Computed values

HSE06@PBE gives an isolated sheet of BN (-0.75% in-plane biaxial strain) a calculated band gap of 5.61 eV.